Simulation summary

crystal, space group, system, method, remark, net spin moment of the cell [μB], largest spin moment on one atom [μB]
Sn2Sr3O7, Cmcm, "K_Sr (5-fold site), 1 in 12", DFT (PBEsol), "doubtful: the moment doesn't fit the electron count, so bands are partly filled on this k-mesh", 0.552, 0.059
AlAgSSe, I212121, "Hg_Al, 1 in 8", r2SCAN meta-GGA, "doubtful: the moment doesn't fit the electron count, so bands are partly filled on this k-mesh", 0.854, 0.102
CuAgCs2Br6, I4/mmm, "Ba_Cs, 25% Ba", SCAN+rVV10, doubtful, 0.226, 0.035
GaIn5P5As, Pmm2, "Va_In× (site 3 of 5), 24-atom cell", BLYP, "doubtful: the moment doesn't fit the electron count, so bands are partly filled on this k-mesh", 0.700, 0.151
21R-SiC, -, "Mg_Si (site 3 of 7), 3.57% Mg", DFT (PBEsol), "doubtful: the moment doesn't fit the electron count, so bands are partly filled on this k-mesh", 0.625, 0.092
spinel Mg2GeO4, -, "Pd_Ge, 1 in 8", MS-B86bl, -, 2, 1.063
wurtzite MgSe, P63mc, "Ge substituting for Se, 1 in 24", r2SCAN meta-GGA, -, 2, 0.708
BiScBa2O6, R-3, "Cl_O, 1 in 18", DFT (PBEsol), -, 0.939, 0.144
Bi2Si3O9, P63/m, "Cr substituting for Bi, 1 in 4", vdW-DF-cx, -, 3, 2.817
NbAsO5, P4/n, "Hf substituting for Nb, 1 in 4", TASK, -, 0.998, 0.604
In8Te3Se4S, P3m1, "Br_Se (site 3 of 4), 1 in 12", SCAN+rVV10, "doubtful: the moment doesn't fit the electron count, so bands are partly filled on this k-mesh", 0.649, 0.036
MnCu3LiS4, P-43m, "Cu_Mn×, 36-atom cell", OFR2, -, 6.215, 2.612